First-principles data

compound & symmetry & case & functional & remark & result \\
\hline
CoNiSi$_{2}$ & Pmm2, no. 25 & neutral Ni vacancy (V$_{Ni}$), 32 atoms per supercell & DFT-LDA & - & density of states within about 0.4 eV of the Fermi level 0.435 states/eV per atom; net spin moment of the cell 0.000 μB; largest spin moment on one atom 0.000 μB \\
FeCoP & Pnma, no. 62 & - & DFT (PBE) & doubtful: the average over energy may be far from the value at the Fermi level itself, and can even change the other way & density of states within about 0.4 eV of the Fermi level 0.623 states/eV per atom \\
monoclinic Nb$_{6}$C$_{5}$ & - & - & DFT-LDA & - & density of states within about 0.4 eV of the Fermi level 0.337 states/eV per atom \\
Ti$_{3}$N$_{2}$ & R$\bar{3}$c, no. 167 & - & r2SCAN meta-GGA & - & density of states within about 0.4 eV of the Fermi level 0.477 states/eV per atom \\
CV2 & Pbcn & - & DFT (PBEsol) & - & density of states within about 0.4 eV of the Fermi level 0.604 states/eV per atom \\
FeNi$_{2}$GaN & P4/mmm, no. 123 & - & DFT-LDA & - & density of states within about 0.4 eV of the Fermi level 0.555 states/eV per atom; spin polarisation near the Fermi level -5.49 %; largest spin moment on one atom 1.774 μB \\
NiNb2S5 & Cmcm & - & DFT (PBE) & - & density of states within about 0.4 eV of the Fermi level 0.280 states/eV per atom \\
HfNb3C4 & R-3m & - & DFT (PBEsol) & - & density of states within about 0.4 eV of the Fermi level 0.321 states/eV per atom \\
HfTi2N3 & P-3m1 & Na substituting for Hf, 1 in 4 & r2SCAN meta-GGA & - & density of states within about 0.4 eV of the Fermi level 0.322 states/eV per atom \\
YAg$_{4}$In & F$\bar{4}$3m, no. 216 & - & DFT (PBEsol) & - & density of states within about 0.4 eV of the Fermi level 0.146 states/eV per atom \\
Co3Fe2NiP4 & Pmm2 & - & DFT (PBE) & - & density of states within about 0.4 eV of the Fermi level 0.593 states/eV per atom; spin polarisation near the Fermi level -42.79 %; largest spin moment on one atom 1.105 μB \\
Ti$_{2}$CuAl & Pmmm, no. 47 & neutral Ti-on-Al antisite (Ti$_{Al}$), 32 atoms per supercell & DFT (PBEsol) & - & density of states within about 0.4 eV of the Fermi level 0.990 states/eV per atom \\
Hf2ZrTiN4 & P2/m & O substituting for N (next to 3 Hf, 2 Ti and 1 Zr), 6.25% O & DFT (PBE) & - & density of states within about 0.4 eV of the Fermi level 0.366 states/eV per atom \\
B2 TiOs & Pm-3m & neutral Ti vacancy, 32-atom cell & DFT (PBE) & - & density of states within about 0.4 eV of the Fermi level 0.393 states/eV per atom \\
ZrMoN$_{2}$ & P$\bar{6}$m2, no. 187 & Hf atom occupying a Zr lattice site (Hf$_{Zr}$), Hf doping level: 25% & DFT (PBE) & - & density of states within about 0.4 eV of the Fermi level 0.507 states/eV per atom \\
ZrTi$_{2}$N$_{3}$ & P$\bar{3}$m1, no. 164 & neutral H at an interstitial site (H$_{i}$), 24 atoms per supercell & r2SCAN meta-GGA & - & density of states within about 0.4 eV of the Fermi level 0.365 states/eV per atom \\